## iron disilicide (FeSi2) (space group Cmce), (1 0 1) facet, spin-restricted
r2SCAN results
surface energy: 1.9 J/m²

## PrGeSi(1 1 2) slab (space group Imma)
r2SCAN results
work function: 3.9 eV